Q: What does r²SCAN+rVV10 give for ordered Mg0.75Zn0.25O (Cm, no. 8)?
A: The bulk modulus is 131 GPa.

Q: What does r2SCAN give for MnCaPF (P4/nmm, no. 129)?
A: The bulk modulus is 68 GPa.

Q: What does r2SCAN give for Pt3Sc2Ca (P4/mmm, no. 123)?
A: The bulk modulus is 111 GPa.

Task: estimate the PBEsol result for ZnZr2N (P63/mmc, no. 194).
Answer: bulk modulus 139 GPa